CdAl4As4Se (R3m) / DFT (r2SCAN) / EFG tensor eigenvalue Vzz for Cd: -10.4 ×10²¹ V/m² / EFG asymmetry (Cd): 0.00 / EFG tensor eigenvalue Vzz for Se: 10.8 ×10²¹ V/m² / EFG asymmetry (Se): 0.00
InCoTi (P-62m) / DFT (r2SCAN) / EFG tensor eigenvalue Vzz for Ti: -0.71 ×10²¹ V/m² / EFG asymmetry (Ti): 0.98 / unsigned quadrupole coupling constant (QCC) of Ti: 4.27 MHz / highest zero-field quadrupole resonance frequency of the Ti nuclei: 0.819 MHz / EFG tensor eigenvalue Vzz for In: 9.41 ×10²¹ V/m² / EFG asymmetry (In): 0.42